Within r2SCAN, Mg22Ti6O27 (space group No. 166) is found to have a maximum atomic magnetic moment μ_max of 0.92 Bohr magnetons and a μ_0M_s of 0.00 T.

Zr3C2Po (space group No. 194) was studied in r2SCAN, where its volume equals 17 Å3/atom.

Ca7SnTe8F48 (space group No. 160) was studied in r²SCAN0, where its volume equals 19 Å3/atom.

a L12 YPd3(111) slab was studied in RPBE, where its O adsorption energy (RPBE) equals 0.43 eV.

K5LiIn2NHS5 (space group No. 2) was studied in r²SCAN+rVV10, where its ΔE_f equals -1.1 eV atom⁻¹.

Within r2SCAN, a neutral vacant titanium site in Mg13Ti3O14 (space group No. 221) is found to have a M_tot(with vacancy) − M_tot(pristine) of 2 Bohr magnetons.

Within r2SCAN, a neutral vacant indium site in Zr7RhCdIn (space group No. 123) (at the In-rich extreme) is found to have a formation energy of 4.1 eV.

Ga2AlP3 (space group No. 9) was studied in HSE06, where its computed E_g^dir equals 2.69 eV.

Within HSE06, ZnRe2N4 (space group No. 194) (carriers: electrons) (remark: or more) is found to have a HSE06 conduction-band effective mass in the heavy-mass direction of 50 m0.

RbKAl2Ta2O6F6 (space group Cm) was studied in HSE06, where its computed band gap equals 6.0 eV.

Within r2SCAN, a MgCdS2(120) slab (space group No. 33) is found to have a valence band maximum below the vacuum level of 6.5 eV.

Within derived from HSE06, and from the study of self-trapping (r²SCAN, with the carrier's self-interaction removed), with any spin-orbit correction, Ba2Sr(O2)3 (space group No. 12) is found to have a computed bandgap with any SOC correction, minus the depth of the hole polaron level of 1.68 eV.